Calculated properties

| Compound | Symmetry | Case | Theory | Work function φ [eV] |
|---|---|---|---|---|
| ThAsS | P4/nmm | (101) surface, 7.2 Å film | r2SCAN+D4 | 4.28 |